Computed values

When polar orthorhombic (Pca21) Hf0.5Zr0.5O2 with La on 6.25% of the cation sites, Ce on 3.12% of the cation sites and compensating vacancies on 1.56% of the O sites (stress-free, one quasi-random Zr15Hf14La2CeO63 cell) is calculated with r2SCAN+rVV10, the V/N_cation is 34.43 Å3 and the avg. polar displacement of anions vs. ideal fluorite lattice sites is 0.262 Å.
When Pca2_1 HfO2:(Y,Si) with 6.25% Y and 3.12% Si on the cation sublattice and 1.56% charge-compensating V_O on the O sublattice (stress-free, single Hf29Y2SiO63 special quasirandom structure, collective polarization reversal through the Pbcm intermediate with oxygen crossing the cation planes) is calculated with r2SCAN+rVV10, the volume per cation site at the transition state is 32.58 Å3 and the computed electronic band gap (at the transition state) is 4.22 eV.